Computed values

chalcopyrite copper gallium diselenide | LDA | enthalpy of formation: -0.39 eV atom⁻¹ [measured: formation enthalpy -316.6 kJ/mol]